Simulation summary

homonuclear pair of neutral palladium atoms in isolation, lowest electronic state found, relative to the separate atoms / scalar-relativistic PBE0 (remark: not checked against measurements) / two-body interaction energy at 0.8 Å separation: 570.3 eV / two-body interaction energy at 0.9 Å separation: 341.3 eV / two-body interaction energy at 1 Å separation: 212.3 eV / two-body interaction energy at 1.1 Å separation: 135.9 eV / two-body interaction energy at 1.2 Å separation: 87.34 eV / two-body interaction energy at 1.3 Å separation: 56.12 eV
isolated slab with 3 metal-atom layers built from bulk P21/c ZrO2 in the (-101) orientation, bare / PBEsol on r²SCAN+rVV10 geometries (remark: not checked against measurements; the film left that phase as it relaxed, and what it became depends on the search) / slab energy in excess of the bulk crystal divided by the total area of both surfaces: 1.187 J m⁻² / excess energy over the monoclinic bulk crystal (space group P21/c): 873.5 meV per cation / magnitude of the vacuum potential step across the slab: 0.00 eV
OSG network (SiCOH) of composition Si30C10O55H30 with a third as many CH3 groups as silicon atoms, one H2O molecule / PBE0-D3(BJ) on r²SCAN+rVV10 geometries (remark: not checked against measurements; the glass is a bond-switching model; in some cells one of the path's saddles is unconfirmed, so the barrier may be too low, or a lower path may be missing) / activation energy for permeation, from the gas phase to the top of the easiest path through the glass (median of 5 cells): 0.06 eV / overall diffusion barrier along the optimal minimum-energy path (MEP) through the glass, referenced to the lowest-energy site (5-cell median): 0.55 eV
a free-standing (001) film of 2 cation layers cut from tetragonal (P42/nmc) HfO2, indexed on a 3.6 × 3.6 × 5.2 Å cell, in-plane lattice relaxed, with areas as cut, bare, held to its symmetry / r²SCAN+rVV10 (remark: not checked against measurements; keeps its phase only while its symmetry is held) / layer-averaged bond length for cation layer 1 (layer 1 outermost, both faces averaged): 2.043 Å
gas-phase ion-pair dissociation e⁻ + CrO2Cl → CrO2⁺ + Cl⁻ + e⁻ / CCSD(T)//ωB97X-D3(BJ) (remark: not checked against measurements; some of this molecule's thresholds have a large triples correction; spin-contaminated) / E_th (thermochemical, 0 K): 9.55 eV
α-Al2O3 (surface orientation (0001), no adsorbates), ordered monolayer of the alcohol C8H18O (R-OH → RO* + H*, R = octyl, H* on a surface anion), 2.56 molecules per nm², 1 per cell / r²SCAN+rVV10 on rev-vdW-DF2 geometries (remark: this kind of calculation missed its lab check; such changes were mostly too negative) / work function change upon coating (vacuum level shift, no band bending): 1.14 eV
RuO3(OH) adsorbate on Ru(10-15) / RPBE//rev-vdW-DF2 (remark: the same calculation in rev-vdW-DF2 missed its lab check) / reaction energy of formation from solid ruthenium, gaseous H2O and gaseous H2: 0.90 eV
bare RuAl(110) surface, C atom (bonded to H and 2 C, and to Ru of the surface; one of 2 alike) of intact adsorbed CoCp2, coverage 1.00 per nm² / r²SCAN ΔSCF on r²SCAN+rVV10 geometries (remark: not checked against measurements; partly dissociated, with a bond stretched by over 18%; at best metastable, as a reacted form is lower) / XPS chemical shift of C 1s vs. C bonded to 4 H in CH4(g) (adsorbate-free surface work function added): -2.19 eV / initial-state C 1s CLS vs C bonded to 4 H in CH4(g), after adding Φ of the adsorbate-free surface: 2.02 eV / core-hole screening part of ΔE_B(C 1s) relative to C coordinated by 4 H in CH4(g), with the adsorbate-free work function Φ added: -4.21 eV
amorphous In2O3, O atom (bonded to 4 In; 2.59 Å from the defect) at an O vacancy (charge +2; the missing O was bonded to 4 In; nearest metals In at 2.5 Å, In at 2.6 Å, In at 2.6 Å, In at 2.8 Å and In at 3.3 Å) / DFT (r2SCAN) (remark: not checked against measurements; a learned potential made the glass; without the cell's charged background, about 0.2 eV higher per unit of positive charge; with the core hole its sign may differ) / initial-state O 1s binding energy relative to the average for oxygen in the defect-free film: 0.31 eV / O 1s binding energy shift without final-state effects, relative to the same atom in the absence of the defect: 0.06 eV
isolated neutral S–As atom pair, lowest electronic state found, spin-unrestricted / scalar-relativistic r²SCAN / N_α − N_β at R = 0.2 Å: 1 / N_α − N_β at R = 0.25 Å: 1 / N_α − N_β at R = 0.3 Å: 1 / N_α − N_β at R = 0.35 Å: 1 / N_α − N_β at R = 0.4 Å: 3 / N_α − N_β at R = 0.45 Å: 3
In-Ga-Zn oxide (amorphous, 2:1:1 metal atomic ratio), Zn atom (neighbours O at 1.96, 2.00, 2.07, 2.14 and 2.15 Å; nearest metal In at 2.96 Å; 2.23 Å from the defect) at an O vacancy (charge +2; the missing O was bonded to 2 In, 1 Ga and 1 Zn; nearest metals Zn at 2.2 Å, Ga at 2.4 Å, In at 2.4 Å, In at 2.6 Å and Zn at 3.5 Å) / HSE06 ΔSCF on r²SCAN geometries (remark: not checked against measurements; a learned potential made the glass; without the cell's charged background, about 0.2 eV higher per unit of positive charge) / XPS chemical shift ΔE_b of the Zn 2p level relative to its mean in the defect-free film: 0.26 eV
isolated Al atom dissolved in borosilicate glass (B/Si = 4/15), charge +1, mean over cells' lowest sites / DFT (r2SCAN) (remark: the glass is a bond-switching model) / electrons lost by Al according to Bader charge analysis: 2.60 e / total spin moment of the cell: 0 μ_B
wurtzite Zn0.67Mg0.33O with Hf on 2.08% of the cation sites and compensating vacancies on 2.08% of the cation sites, stress-free, one quasi-random Zn30Mg16HfO48 cell, single domain / r²SCAN+rVV10 (remark: this method missed its lab check) / piezoelectric strain coefficient d33: 36.3 pm/V / piezoelectric strain coefficient d31: -13.9 pm/V / piezoelectric strain coefficient d15: -9.5 pm/V / thin-film piezoelectric coefficient d33,f along c, substrate-clamped: 14.40 pm/V
zinc-blende GeSi (F-43m), Nb(Ge) defect, ordered model, charge +1, Nb relaxed off the site, no free-carrier scattering / PBEsol (partly with r²SCAN force constants) + T-matrix and Boltzmann transport (remark: the same calculation in r2SCAN missed its lab check on dopants that give free carriers; from a small supercell, whose images affect the defect strongly; the real, disordered material conducts heat much less well) / lattice contribution to the thermal conductivity at room temperature with 1 × 10¹⁷ defects per cm³: 108 W m-1 K-1 / 300 K lattice thermal conductivity at a defect density of 1E18 cm-3: 106 W m-1 K-1 / κ_L at room temperature with 1 × 10¹⁹ defects/cm³: 85.6 W m-1 K-1 / κ_latt(300 K) at a defect concentration of 1×10²⁰ cm⁻³: 41.9 W m-1 K-1 / lattice thermal conductivity at room temperature for a defect concentration of 1 × 10²¹ cm⁻³: 15.0 W m-1 K-1
isolated Cu atom dissolved in borosilicate glass (B/Si = 4/15), charge 0, mean over cells / DFT (r2SCAN) (remark: the glass is a bond-switching model) / q_Bader(Cu) at the migration saddle: 0.16 e / M_tot at the migration TS: 1 μ_B / nearest-neighbor distance of Cu at the transition state of migration: 2.25 Å / saddle-point strain energy of the amorphous network during migration: 0.11 eV
amorphous In-Ga-Zn oxide (In:Ga:Zn = 10:1:1), O atom (bonded to 3 In; 3.14 Å from the defect) at interstitial H (charge -1; as a hydroxyl; nearest metals Zn at 2.5 Å, In at 2.6 Å, In at 2.6 Å, In at 3.0 Å and In at 3.3 Å) / LAK on r²SCAN geometries (remark: such values missed their lab check; a learned potential made the glass; it may ionize in a larger cell; metals trap two of the electrons, and in HSE06 such forms are almost never as stable as charge +1) / ¹⁷O quadrupolar coupling constant C_Q: 3.19 MHz
bare (100)-oriented silicon surface with asymmetric dimers in a primitive (2×2) pattern, O atom (in C2H5O; bonded to C, and to Si of the surface) of reacted Si(OEt)4 (split into C6H15O3Si (on Si) and C2H5O (on Si)), coverage 0.85 per nm² / r²SCAN ΔSCF on r²SCAN+rVV10 geometries (remark: its lab check passed, but had no case like this; other products may be lower) / O 1s core-level binding energy (CLBE, from the surface's pre-adsorption vacuum level, aligned to one measured peak): 536.71 eV
rutile TiO2 with 2 Al for Ti and 1 O vacancy in 8 formula units, lowest arrangement found, (001) film at -1% biaxial strain, space group Cm / DFT (LDA) (remark: not checked against measurements) / elastic strain energy relative to the stress-free state: 6.1 meV per formula unit / ½(σ_11 + σ_22) in the film plane (positive when tensile): -3.4 GPa
low-density amorphous structure of InGaZnO4 at 5.24 grams per cubic centimetre, Ga atom (with a share of the trapped electrons; neighbours O at 1.90, 1.90 and 1.93 Å; nearest metal Ga at 2.44 Å; 1.62 Å from the defect) at an O vacancy (charge 0; the missing O was bonded to 2 Ga and 1 Zn; nearest metals Ga at 1.5 Å, Ga at 1.6 Å, Zn at 1.9 Å, Zn at 3.1 Å and Ga at 3.7 Å) / DFT (r2SCAN) (remark: not checked against measurements; a learned potential made the glass; with the core hole its sign may differ) / initial-state Ga 1s binding energy relative to the average for gallium in the defect-free film: 0.54 eV / Ga 1s binding energy shift without final-state effects, relative to the same atom in the absence of the defect: 0.04 eV
amorphous SiO2 with 1.4 free OH per nm², etch step (*O)2SiF2 + HCl(g) → (*O)SiClF2 + *OH (HCl breaking the Si-O back bond; once the site has reacted with 1 HF), at the Si that starts bonded to F at 1.58, F at 1.58, O at 1.59 and O at 1.60 Å, whose 1.60 Å bond breaks, 1.45 nm² cell / HSE06-D3(BJ)//r²SCAN+rVV10 with a CCSD(T) cluster correction (remark: r2SCAN+rVV10 missed its lab check on barriers; one patch of a glass that a learned potential made; one site of one small amorphous model; the surface is metastable, as it has a lower form) / barrier height ΔE‡ above the adsorbed pre-reaction complex: 1.41 eV / E(TS) − E(separated reactants): 1.08 eV / reverse activation barrier: 0.81 eV / overall energy barrier (largest rise from any state to a later one): 1.41 eV
polar orthorhombic ZrO2 (space group 29) with cation-site Ba at 3.12% and compensating O vacancies on 1.56% of the O sublattice, clamped to the polar phase's (111) plane at -1% biaxial strain, in its own lowest orientation, one quasi-random Zr31BaO63 cell / DFT-PBEsol (remark: not checked against measurements) / shortest pseudocubic lattice parameter: 5.034 Å / middle pseudocubic lattice parameter: 5.077 Å / longest pseudocubic axis: 5.253 Å
hexagonal La2O3 (P-3m1), C on La's site, in its lowest form at each charge / hybrid DFT (HSE06) (remark: the same atoms are lower as another defect; the supercell may bias an open shell's anisotropy; not checked against measurements) / CTL (+1/-3) referenced to the valence band edge, cell volume changed hydrostatically by -1.5%: 4.108 eV / CTL (+1/-3) referenced to the valence band edge, cell volume changed hydrostatically by +1.5%: 4.007 eV / (+1/-3) charge transition level above the VBM at -2% biaxial strain in the (001) plane: 4.202 eV / (+1/-3) charge transition level above the VBM at +2% biaxial strain in the (001) plane: 3.828 eV / (+1/-3) charge transition level above the VBM at -1% strain under uniaxial stress along [100], most favorable defect orientation: 4.033 eV / (+1/-3) charge transition level above the VBM at +1% strain under uniaxial stress along [100], most favorable defect orientation: 4.019 eV
the gas-phase dissociation MoCp(OH)2 → MoCp(OH) + OH / r²SCAN-D4//ωB97X-D3(BJ) (remark: not checked against measurements; a ground state's spin is unsure) / bond dissociation energy at 0 K: 3.73 eV
half-Heusler MgAuSn (F-43m) / LAK (remark: not checked against measurements) / S_F, summed over both spins: 25.7 Å⁻² / average carrier speed at the Fermi level: 11.5 ×10⁵ m/s / Fermi-level DOS per atom: 0.328 states/(eV atom)